Simulation summary

crystal & symmetry & case & method & theoretical bandgap energy [eV] & lab value \\
\hline
Ga5N3As2 & R3m & on the lattice of Ga5N3P2 & HSE06 hybrid DFT & 0.0 & - \\
CoRhFeSi & F-43m & -1% uniaxial strain along [001] & r2SCAN meta-GGA & 0.0 & - \\
Cu3Pt & P63/mmc & - & vdW-DF2 & 0.0 & Cu3Pt (disordered fcc (A1), Fm-3m): band gap 0 eV (metallic, no gap) \\
AlZr3C & Pm-3m & on the lattice of Ti3AlC & DFT-LDA & 0.0 & - \\
stannic chloride (SnCl4) & C2/c & at 3 GPa & B3PW91 & 4.7 & - \\
Cs2Li2HfSe4 & C222 & - & GW (G0W0 from PBE) & 4.2 & - \\
Al3Ru2In & P4/mmm & - & HSE06 hybrid DFT & 0.0 & - \\
Al4CuSi & I41/amd & - & DFT-LDA & 0.0 & - \\
TiHf2GeO8 & Cmm2 & - & HSE06 hybrid DFT & 3.8 & - \\
Sc6TeS12 & R-3 & - & HSE06 hybrid DFT & 0.3 & - \\
Al2AuS3I & Cm & - & DFT (PBEsol) & 1.2 & - \\
cubic perovskite yttrium orthoaluminate & - & - & evGW@r²SCAN & 5.5 & - \\